DFT results

## ferroelectric Pca2_1 HfO2(001) film sandwiched between Ti-terminated TiN(111) electrodes under short-circuit conditions, 8 cation planes thick, rock-salt TiN strained to fit the film, abrupt single-domain model, polarization counted from cubic fluorite, with 1/2 O added and 1/2 H added for each outermost cation at its top interface, polarized away from the top interface, planes counted from the interface that the polarization points away from
r²SCAN+rVV10 results
remark: not checked against measurements
mean cation Bader charge in cation plane 1: 2.59 e
mean cation Bader charge in cation plane 2: 2.65 e
mean cation Bader charge in cation plane 3: 2.65 e
mean cation Bader charge in cation plane 4: 2.65 e
mean cation Bader charge in cation plane 5: 2.66 e
mean cation Bader charge in cation plane 6: 2.65 e

## shorted capacitor of tetragonal (P42/nmc) HfO2 (100) between RuAl(110) electrodes, 8 cation planes thick, clamped to the polar phase's lattice, pseudocubic indices, fourfold axis in the plane along the polar phase's long axis, CsCl-type RuAl strained to fit the film, abrupt single-domain model, planes counted from an interface, mean of both sides
r²SCAN+rVV10 results
remark: not checked against measurements; the film's middle turned polar
mean cation Bader charge in cation plane 1: 2.42 e
mean cation Bader charge in cation plane 2: 2.65 e
mean cation Bader charge in cation plane 3: 2.65 e
mean cation Bader charge in cation plane 4: 2.66 e